First-principles data

| Crystal | Case | Method | Remark | L6-to-adatom-site segregation energy, negative if favourable [eV] |
|---|---|---|---|---|
| clean Si(111)-2×2 with adatoms | neutral S atom on Si's site, 1.54 nm² cell | HSE06-D3(BJ)//r²SCAN+rVV10 | r2SCAN+rVV10 missed its lab check; includes a rearrangement of the surface; its electronic state is in doubt; the dopant has lost some of that site's bonds | -1.89 |